[r2SCAN+rVV10] LiBaAgS₂ (#156): average volume per atom = 23.1 Å^3/atom